First-principles data

NaSn3 (Pm-3m) (-1.2% uniaxial strain along [001]) was studied in DFT-PBE, where its density of states within about 0.2 eV of the Fermi level equals 0.431 states/eV per atom.